Simulation summary

According to HSE06, Mg2La8Ag4ZnCu in P2/m has a formation enthalpy of -0.22 eV atom⁻¹.